Task: estimate the HSE06 result for Cs3LaNb2O8 in P-3m1.
Answer: theoretical band gap 5.91 eV

Q: What does r²SCAN give for Ca2ScAg3 in P4/mmm?
A: The ε′(633 nm) is -7.8 and the optical dielectric constant (imaginary part, 633 nm) is 8.0.

Task: estimate the r2SCAN+U shifted to the HSE06 gap result for MgTiV(PO4)3 in Cc.
Answer: RI at 589 nm (52° from the c axis) 1.81, nb(589 nm) 1.82 and 589 nm refractive index along an indicatrix axis inclined at 17° to a 1.90

Q: What does r²SCAN give for Ta14NbIr in Cmmm?
A: The number of 5d electrons per tantalum atom in filled states is 4.0, the Ta 5d-band center vs. EF (occupied states) is -1.84 eV, the number of 4d electrons per niobium atom in filled states is 4.4, the Nb 4d-band center vs. EF (occupied states) is -1.78 eV, the number of 5d electrons per iridium atom in filled states is 7.8 and the Ir 5d-band center vs. EF (occupied states) is -3.58 eV.